Ru4MoHf5(101) slab (space group P4/mmm, No. 123), t_film = 9.5 Å; vdW-DF-C09; density of states within about 0.2 eV of the Fermi energy 0.613 states/eV per atom
MnMo2V6 (space group C2/m, No. 12); GGA-PBEsol; density of states within about 0.2 eV of the Fermi energy 0.963 states/eV per atom
In4Ag2Au3(11-20) slab (space group P3m1, No. 156), t_film = 9.0 Å; GGA-PBEsol (remark: doubtful); density of states within about 0.2 eV of the Fermi energy 0.438 states/eV per atom
GaZnMg (space group C2/m, No. 12); SG4; density of states within about 0.2 eV of the Fermi energy 0.304 states/eV per atom
ZrTi4Ir (space group C2/m), (100) surface, 12.1 Å film; HSE; density of states within about 0.2 eV of the Fermi energy 0.498 states/eV per atom
MoPt2Si2Ge, (010) film, about 9 Å thick (on the ordered crystal's own axes), with Ni for the outermost Si; GGA-PBEsol; density of states within about 0.2 eV of the Fermi energy 1.035 states/eV per atom
Al5Cu4Co(010) slab (space group C2/m, No. 12), t_film = 8.0 Å; DFT-LDA (remark: doubtful); density of states within about 0.2 eV of the Fermi energy 0.468 states/eV per atom
AlNb2Ta(110) slab (space group P4/mmm, No. 123), t_film = 9.5 Å; r2SCAN+SOC; density of states within about 0.2 eV of the Fermi energy 0.868 states/eV per atom
MoNb5Ti2(100) slab (space group I4/mmm, No. 139), t_film = 11.4 Å; SOGGA; density of states within about 0.2 eV of the Fermi energy 1.573 states/eV per atom
Hf3TiP4 (space group P3m1), (11-20) surface, 3.6 Å film; HSE; density of states within about 0.2 eV of the Fermi energy 0.327 states/eV per atom
ordered Sr0.5Ca0.5ZnSi (space group P-3m1, No. 164); HSE; density of states within about 0.2 eV of the Fermi energy 0.123 states/eV per atom
MoYRa2O6(110) slab (space group Fm-3m, No. 225), t_film = 6.0 Å; GGA-PBEsol; density of states within about 0.2 eV of the Fermi energy 0.575 states/eV per atom
TaSn3S6Se2 (space group Pm), sheet, 1 layer; HISS; density of states within about 0.2 eV of the Fermi energy 0.118 states/eV per atom
ZnTi5Sb2(101) slab (space group I4/mcm, No. 140), t_film = 11.4 Å; GGA-PBEsol; density of states within about 0.2 eV of the Fermi energy 1.099 states/eV per atom
InAgCa2, (100)-oriented film, approximately 10 Å thick, {110} in cubic notation, with barium replacing the outermost calcium; GGA-PBEsol; density of states within about 0.2 eV of the Fermi energy 0.710 states/eV per atom
Cd3Gd (space group P6_3/mmc, No. 194); r²SCAN; density of states within about 0.2 eV of the Fermi energy 0.501 states/eV per atom; spin polarization around the Fermi energy -13.51 %; max. atomic spin moment m_s 6.911 μ_B